Within HSE, Cs2PtF4Br2 in I4/mmm is found to have a calculated band gap of 3.01 eV.